{"formula": "Ag2SI4", "sg": "No. 87", "xc": "WC", "remark": "doubtful: it includes the strain energy of another functional's geometry", "E_form [eV/atom]": -0.2}
{"formula": "Sn2Zn3SSe4", "sg": "R3m", "xc": "GGA-PBEsol", "E_form [eV/atom]": -0.4}
{"formula": "AuSn intermetallic", "sg": "No. 62", "xc": "r²SCAN", "E_form [eV/atom]": -0.1, "experiment": "AuSn (hexagonal, P63/mmc): formation enthalpy -30.5 kJ/mol (298 K)"}
{"formula": "Pt3Cd intermetallic", "sg": "No. 187", "xc": "GGA-PBEsol", "E_form [eV/atom]": -0.1}
{"formula": "SnSi4GeC4", "sg": "No. 8", "xc": "PET-OMat-S (machine-learned potential)", "E_form [eV/atom]": 0.2}
{"formula": "PtBr2ClI", "sg": "C2/m", "xc": "PET-OMAD-S+D3(BJ) (machine-learned potential)", "E_form [eV/atom]": -0.5}
{"formula": "YHfP2 (yttrium hafnium phosphide)", "sg": "No. 166", "xc": "GGA-PBEsol", "E_form [eV/atom]": -1.5}
{"formula": "Mg4TeS3", "sg": "P-43m", "xc": "AM05", "E_form [eV/atom]": -1.2}
{"formula": "LaCaSi4 (lanthanum calcium silicide)", "sg": "No. 119", "xc": "SOGGA", "E_form [eV/atom]": -0.6}
{"formula": "Pd3PtAg2Ga2 intermetallic", "sg": "No. 107", "xc": "r²SCAN", "E_form [eV/atom]": -0.5}
{"formula": "AuCu4In3", "sg": "Pmm2", "xc": "r²SCAN", "E_form [eV/atom]": 0.0}
{"formula": "Au2CaSnSe2Te2", "sg": "No. 5", "xc": "SCAN", "remark": "doubtful: it includes the strain energy of another functional's geometry", "E_form [eV/atom]": -0.6}